Simulation summary

crystal, space group, functional, D(E) averaged from about 0.2 eV below to about 0.2 eV above EF [states/eV per atom], spin polarization near EF [%], largest on-site spin moment [Bohr magnetons]
hexagonal MnNi7, P-6m2, r2SCAN meta-GGA, 1.103, -72.80, 3.633